DFT results

1. amorphous In-Zn oxide (In:Zn = 1:2), In atom (bonded to 6 O at 2.15 to 2.38 Å), defect-free, quenched sample 4: HSE06 on r2SCAN geometries (remark: such values missed their lab check, which had only other elements; a learned potential made the glass) ¹¹⁵In quadrupolar coupling constant C_Q -109 MHz